Calculated properties

Q: What does r2SCAN+D3(BJ)-ATM give for tetragonal SrCdSn2P4 (space group No. 82)?
A: The electron effective mass is 0.10 m_e.